Calculated properties

Task: estimate the r2SCAN meta-GGA result for Fe₅B₂Ge (space group I4/mcm, No. 140).
Answer: density of states within about 0.4 eV of the Fermi level 0.527 states/eV per atom, spin polarisation near the Fermi level -44.77 % and largest spin moment on one atom 2.638 μB

Task: estimate the HSE06 hybrid DFT result for the point defect Mn_Mg (next to 12 Mg) in Mg₇Sb (space group Fm3̄m, No. 225) (1/28 substitution).
Answer: density of states within about 0.4 eV of the Fermi level 0.313 states/eV per atom, spin polarisation near the Fermi level -5.21 %, net spin moment of the cell 4.233 μB and largest spin moment on one atom 4.390 μB

Task: estimate the r2SCAN+SOC result for the point defect v_Cu (q = 0) in AuCu₂InS₄ (space group I4̄2m, No. 121) (32-atom supercell) (remark: doubtful: the average over energy may be far from the value at the Fermi level itself, and can even change the other way).
Answer: density of states within about 0.4 eV of the Fermi level 0.606 states/eV per atom

Task: estimate the DFT (PBEsol) result for the point defect Gaᵢ (q = 0) in Sr₂Au₄Ga₃Al (space group P4̄m2, No. 115) (30-atom supercell).
Answer: density of states within about 0.4 eV of the Fermi level 0.401 states/eV per atom

Task: estimate the DFT (PBEsol) result for the point defect Sc_Hf (site 2 of 2) in Hf₂ZrVN₄ (space group R3m, No. 160) (1/8 substitution) (remark: doubtful: the cells may differ in a second way, such as a distortion that only some of them made, so their differences needn't come from the stated change).
Answer: density of states within about 0.4 eV of the Fermi level 0.386 states/eV per atom

Q: What does HSE06 hybrid DFT give for the point defect v_Si (q = 0) in Sc₂Co₂Si (space group C2/m, No. 12) (35-atom supercell)?
A: The density of states within about 0.4 eV of the Fermi level is 0.566 states/eV per atom.

Task: estimate the r2SCAN meta-GGA result for ZrCo₄P₂ (space group P4₂/mnm, No. 136).
Answer: density of states within about 0.4 eV of the Fermi level 0.791 states/eV per atom, spin polarisation near the Fermi level -27.99 % and largest spin moment on one atom 1.094 μB

Task: estimate the HSE06 hybrid DFT result for Rh₆CuAl₅ (space group C2/m, No. 12).
Answer: density of states within about 0.4 eV of the Fermi level 0.199 states/eV per atom

Task: estimate the HSE06 hybrid DFT result for the point defect Au_Pd (site 1 of 3) in Pd₃Al (space group P4/mbm, No. 127) (1/24 substitution).
Answer: density of states within about 0.4 eV of the Fermi level 0.356 states/eV per atom

Q: What does HSE06 hybrid DFT give for the point defect v_Se (q = 0) (site 4 of 7) in NbW₃Se₇Te (space group P3m1, No. 156) (48-atom supercell)?
A: The density of states within about 0.4 eV of the Fermi level is 0.101 states/eV per atom.

Task: estimate the r2SCAN-L result for the point defect Hg_Au in blue gold (AuIn₂) (1/8 substitution).
Answer: density of states within about 0.4 eV of the Fermi level 0.330 states/eV per atom

Task: estimate the optPBE-vdW result for the point defect v_Sr (q = 0) in Sr₂AuCu₃Sn₄ (space group P4̄m2, No. 115) (30-atom supercell).
Answer: density of states within about 0.4 eV of the Fermi level 0.447 states/eV per atom